DFT results

DD-PBE0 run on O interstitial in amorphous In-Ga-O (In:Ga = 1:5), at a site where it rests at charge 0 as a peroxide ion, with O bonded to Ga at 1.96 Å, Ga at 1.98 Å, and O bonded to In at 2.06 Å, In at 2.26 Å (remark: a learned potential made the glass; not checked against measurements, and a related check on crystals missed; a single hole may be bound too weakly; one site in one model) finished: correlation energy U = -0.90 eV
B2GP-PLYP-D3(BJ)//ωB97X-D3(BJ) run on the gas-phase dissociative ionization e⁻ + WSF3 → WF3 + S⁺ + 2 e⁻ (remark: not checked against measurements; a ground state's spin is unsure) finished: thermodynamic threshold (T = 0 K) = 15.39 eV
PBEsol ΔSCF on r2SCAN geometries run on 4H-silicon carbide, complex formed by a C-on-Si antisite defect and a C self-interstitial (C_{Si}–C_{i}), 4H polytype, charge +2, on the Si site with 4 C at 1.88 to 1.89 Å, atom: Si with 4 C at 1.87 to 2.03 Å, 3.1 Å from the defect (remark: such values missed their lab check; the frozen core may make Si's shifts 10 to 20% too large) finished: Si 2p BE shift referenced to the same crystallographic site in the pristine host = 1.00 eV, Si 2p binding energy minus its site-averaged value in the defect-free lattice = 0.98 eV
r2SCAN run on cubic silicon in Fd-3m, cleavage along a (111) plane decorated with Li interstitials, 1.95 Li atoms/nm² (1 per 4 primitive surface cells), charge-neutral supercell, cleaved between atomic layers 2.36 Å apart finished: normal traction T_n at rigid opening δ = 2.2 Å = 3.43 GPa